Formula, Case, Method, Nearest-neighbor F-Ga distance (charge state -1) [angstrom], F dopant offset from the lattice site at q = -1 [angstrom]
zinc-blende GaAs, fluorine-on-arsenic substitution (F(As)), DD-RSH-CAM, 2.00, 1.30